Simulation summary

Calculations on SrCuSn3 (space group I4mm) with r2SCAN yield a principal component of the electric field gradient at the strontium site of 0.52 ×10²¹ V/m², an EFG asymmetry parameter η at the Sr site of 0.00, a Sr quadrupolar coupling constant CQ (absolute value) of 3.87 MHz, a highest nuclear quadrupole resonance frequency of strontium of 0.644 MHz, a principal component of the electric field gradient at the copper site of -1.14 ×10²¹ V/m² and an EFG asymmetry parameter η at the Cu site of 0.00.